HSE06 gives the Y_Hf-Li_i associate in monoclinic hafnium dioxide (charge +1, spin 1/2, about C1 symmetry, nucleus: O with 3 Hf at 2.03 to 2.18 Å, 2.75 Å from the atom with the most spin) (remark: a lower, rearranged state exists) an oxygen-17 hyperfine interaction tensor eigenvalue closest to zero of -0.37 MHz, an intermediate-magnitude principal value of the ¹⁷O hyperfine tensor of -0.82 MHz, a largest-magnitude principal value of the ¹⁷O hyperfine tensor of -26.1 MHz and a core correction A1c to the ¹⁷O Fermi-contact hyperfine coupling of 7.10 MHz.

HSE06 predicts that the Mg_Al-Zr_Al associate in alpha-aluminium oxide in R-3c (charge +1, spin 1/2, about C1 symmetry, nucleus: O with 4 Al at 1.89 to 2.07 Å, 2.37 Å from the atom with the most spin) has an oxygen-17 hyperfine interaction tensor eigenvalue closest to zero of 11.4 MHz, an intermediate-magnitude principal value of the ¹⁷O hyperfine tensor of 11.6 MHz, a largest-magnitude principal value of the ¹⁷O hyperfine tensor of -138 MHz and a core correction A1c to the ¹⁷O Fermi-contact hyperfine coupling of 41.8 MHz.

HSE06 gives B on Mg's site next to interstitial H in MgO in Fm-3m (charge +1, spin 1/2, about Cs symmetry, nucleus: O with 5 Mg at 1.99 to 2.07 Å, 2.79 Å from the atom with the most spin, mean of 2 alike) (remark: this charge is never the stable one) an oxygen-17 hyperfine interaction tensor eigenvalue closest to zero of -15.2 MHz, an intermediate-magnitude principal value of the ¹⁷O hyperfine tensor of -15.2 MHz, a largest-magnitude principal value of the ¹⁷O hyperfine tensor of -28.1 MHz and a core correction A1c to the ¹⁷O Fermi-contact hyperfine coupling of 3.05 MHz.

HSE06 gives La on Zr's site next to interstitial H in HfZrO4 in Pc (polar orthorhombic phase, Hf and Zr in alternate (001) planes, charge -1, spin 1/2, about C1 symmetry, nucleus: O with 2 Zr at 2.02 to 2.24 Å, 1 Hf at 2.09 Å and 1 H at 2.12 Å, 2.24 Å from the atom with the most spin) (remark: this charge is never the stable one) an oxygen-17 hyperfine interaction tensor eigenvalue closest to zero of -3.93 MHz, an intermediate-magnitude principal value of the ¹⁷O hyperfine tensor of -4.33 MHz, a largest-magnitude principal value of the ¹⁷O hyperfine tensor of -12.2 MHz and a core correction A1c to the ¹⁷O Fermi-contact hyperfine coupling of 1.23 MHz.

HSE06 gives Fe_Ge in tetragonal germanium oxide (charge 0, spin 1, about D2h symmetry, nucleus: O with 1 Fe at 1.88 Å and 2 Ge at 1.89 Å, 1.88 Å from the atom with the most spin, mean of 2 alike) an oxygen-17 hyperfine interaction tensor eigenvalue closest to zero of 1.26 MHz, an intermediate-magnitude principal value of the ¹⁷O hyperfine tensor of -6.37 MHz, a largest-magnitude principal value of the ¹⁷O hyperfine tensor of 8.21 MHz and a core correction A1c to the ¹⁷O Fermi-contact hyperfine coupling of 0.59 MHz.